Ni₂Ir₁₁HgSn₁₂Bi₂ [No. 166] / DFT-r2SCAN / net magnetic moment μ 0.0 μ_B/atom
CrNb4V2SiO20 [P-4] / r2SCAN+rVV10 / net magnetic moment μ 0.0 μ_B/atom
Cd₂AlPaO₆ [No. 14] / DFT-r2SCAN / net magnetic moment μ 0.0 μ_B/atom
Hf₁₆Ta₂CdGa₄C₁₂Bi₄ [No. 10] / r2SCAN+rVV10 / net magnetic moment μ 0.0 μ_B/atom